Task: estimate the DFT-r2SCAN result for O4VY in P4/nbm.
Answer: transverse elastic wave velocity in the polycrystal 3.635 km/s and θD from the mean sound velocity 533.6 K

Task: estimate the WC result for CdPb2SnTe4 in P4mm.
Answer: electronic density of states near the Fermi level (within about 0.2 eV) 0.122 states/eV per atom

Task: estimate the GW (G₀W₀@r2SCAN) result for AuBa2FO2 in R-3m (with the lattice vectors of Ba2AgO2F).
Answer: calculated Eg (direct) 3.877 eV

Task: estimate the DFT-PBEsol result for BaRbSb in P4/nmm (remark: without LO-TO splitting).
Answer: highest-frequency Γ mode without LO–TO splitting 102 1/cm

Task: estimate the DFT-PBEsol result for FrO2Sc in I-42d.
Answer: E_f -2.7 eV per atom

Q: What does DFT-HSE06 give for P2ScTi in P4/mmm?
A: The electronic density of states near the Fermi level (within about 0.2 eV) is 0.374 states/eV per atom, the average vF is 6.204 10⁵ m/s, the VRH shear modulus G is 82.28 GPa, the Hill Young's modulus EH is 202.4 GPa, the C11 is 223.4 GPa and the C12 is 105.3 GPa.

Q: What does DFT-HSE06 give for Ti2NiAu in P4mm?
A: The electronic density of states near the Fermi level (within about 0.2 eV) is 0.485 states/eV per atom and the average vF is 4.127 10⁵ m/s.

Q: What does HSEsol give for Pt3VZn2 in P4/mmm (remark: without LO-TO splitting)?
A: The highest-frequency Γ mode without LO–TO splitting is 292 1/cm.